DFT results

According to MACE-MPA-0 (machine-learned potential), trigonal CoAg2Cu3Sn6 (P3m1, no. 156) has a formation energy of 0.00 eV per atom. At the PBEsol level, monoclinic SnZn5SeTe5 (Cm, no. 8) shows a formation energy of -0.26 eV per atom. According to PET-OMat-S (machine-learned potential), monoclinic CuAl6 (C2/m, no. 12) (under 10 GPa pressure) has a volume of 14.2 Å³ per atom. According to rev-vdW-DF2, tetragonal Ga5H9 (I4mm, no. 107) (under 2 GPa pressure) has an onset of strong absorption (10 per μm) of 2.361 eV, a reflectance at 589 nm of 25.65 %, a refractive index at 589 nm of 3.050, an extinction coefficient at 589 nm of 0.075, a refractive index at 193 nm of 1.687 and an extinction coefficient at 193 nm of 1.519.